Simulation summary

- PH3(ads) → PH2(ads) + H(ads) on hexagonal MoSi2(10-11) (Si termination): harmonic transition-state theory on optB88-vdW//rev-vdW-DF2 (remark: the same calculation in rev-vdW-DF2 missed its lab check on barriers; the surface itself rearranges) log10 of the backward rate constant in s⁻¹ (300 °C, per site at unit coverages) 1.2
- otherwise chlorine-terminated Ge(001) 2x1 surface, reaction F* + H* → HF(g) (recombinative desorption) at the two atoms of one dimer (Ge-F and Sn-H), surface supercell of 2.56 nm²: HSE06-D3(BJ)//r2SCAN+rVV10 (remark: r2SCAN+rVV10 missed its lab check on barriers) activation barrier 1.67 eV, reverse barrier (from the adsorbed products) 1.20 eV
- 4H-SiC(0001) surface with each topmost Si atom terminated by one H atom, etch step (*C)3Si• + C2F6(g) → (*C)3SiF + CF3(CF2)(g) (the dangling bond taking F from C2F6), in-plane cell area of 0.98 nm²: rev-vdW-DF2//r2SCAN+rVV10 (remark: r2SCAN+rVV10 missed its lab check on barriers; on the hexagonally stacked one of this polytype's two terraces; semilocal DFT tends to lower or remove radicals' barriers) activation barrier (from the adsorbed state) 0.72 eV, transition-state energy (relative to the separated reactants) 0.53 eV, reverse barrier (from the adsorbed products) 1.93 eV, overall barrier (largest rise from any state to a later one, desorption included) 0.72 eV
- fluorinated wurtzite ZnO(10-10) (F coverage 11.9 nm⁻²), Cl atom (in Cl2HSi; bonded to Si; Cl-Si 2.07 Å) of reacted SiHCl3 (split into Cl2HSi (on O) and Cl (on Zn)), surface concentration Γ = 0.75 nm⁻²: r2SCAN+rVV10 (remark: the surface is metastable, as it has a lower form; other products may be lower) height above the adsorbate-free surface's top heavy atom 1.0 Å